First-principles data

r2SCAN+rVV10 gives a loss peak (mostly the O-H stretch of weakly hydrogen-bonded OH bonded to Si) in the infrared difference spectrum (after less before, reacting groups only, field normal to the surface, 20 cm-1 line width) of the step O-H* + O-Ru(EtCp)* → (O)2Ru* + EtCpH (earlier: Ru(EtCp)(dmpd) binds at O-H and loses dmpd as Hdmpd; dmpd = 2,4-dimethylpentadienyl) on a-SiO2 (4.1 OH/nm²) (simulation cell of 1.5 nm²) (remark: not checked against measurements; one small patch, and a learned potential made the glass; the product may have lower forms) an infrared intensity lost (per cell, as that of one line of the same height) of 1.1 km/mol. ωB97X-D3(BJ) predicts that the transition state for conversion of PtClF(CO)2 and HF into PtF2(CO)2 and HCl by homogeneous vapor-phase protonolysis (S = 0 pathway) has a Pt-Cl distance (breaking bond) of 2.77 Å, a Pt-Cl Mayer bond order (breaking bond) of 0.33, a H-F distance (breaking bond) of 1.11 Å, a H-F Mayer bond order (breaking bond) of 0.50, a Pt-F distance (forming bond) of 2.14 Å and a Pt-F Mayer bond order (forming bond) of 0.34. r2SCAN ΔSCF gives an O atom (neighbours In at 2.11 Å (which has 5 O), In at 2.16 Å (5 O), In at 2.19 Å (6 O), In at 2.31 Å (6 O); 2.42 Å from the defect) at an O vacancy (charge 0; the missing O was bonded to 4 In; nearest metals In at 2.0 Å, In at 2.0 Å, In at 2.5 Å, In at 2.6 Å and In at 3.3 Å) in a-InZnO (In:Zn = 2:1) (remark: not checked against measurements; a learned potential made the glass; it may ionize in a larger cell; includes a lasting rearrangement of the glass) a core-level O 1s binding-energy shift (relative to its element's mean in the defect-free film) of 0.05 eV. PBEsol at r2SCAN's lattice gives Si on Ga's site next to a vacancy of Ga in zinc-blende GaAs (F-43m) (charge 0, Cs symmetry) (remark: the ground state's spin is unsure) a mean distance from Si to 4 As neighbours (for the defect's Si, 64-site cell, one k-point) of 2.408 Å.